{"compound": "(0 0 1) BaNb7O9 surface", "space_group": "P4/mmm", "method": "the study of adsorption in BEEF-vdW (on RPBE's structures)", "σ_BEEF-vdW(ΔE_ads(H)) [eV]": 0.17, "BEEF-vdW ensemble standard deviation of the OH adsorption energy [eV]": 0.29, "standard deviation of E_ads(H) − E_ads(OH) over the BEEF-vdW ensemble [eV]": 0.28}
{"compound": "(0001) Rh3Y surface", "space_group": "R-3m", "system": "slab: large", "method": "the study of adsorption in BEEF-vdW (on RPBE's structures)", "σ_BEEF-vdW(ΔE_ads(H)) [eV]": 0.06, "BEEF-vdW ensemble standard deviation of the CH3 adsorption energy [eV]": 0.12, "standard deviation of E_ads(H) − E_ads(CH3) over the BEEF-vdW ensemble [eV]": 0.07}